Compound, Case, Functional, Remark, Calculated mean energy of the lowest majority-spin Mn d level in the gap (above the valence band edge) [eV], Calculated bottom of the lowest majority-spin Mn d level in the gap (above the valence band edge) [eV], Calculated top of the lowest majority-spin Mn d level in the gap (above the valence band edge) [eV], Filling of the lowest majority-spin Mn d level in the gap [%], Share on Mn of the lowest majority-spin Mn d level in the gap [%]
"GaN:Mn (P63mc, [Mn] = 1.2×10²¹ cm⁻³, 2.78% of Ga sites)", "periodic doping, neutral charge state, lattice vectors held at pristine r2SCAN values, 3m symmetry at the dopant, SOC off", HSE06 on r²SCAN geometries, not checked against measurements, 0.57, 0.50, 0.59, 100, 39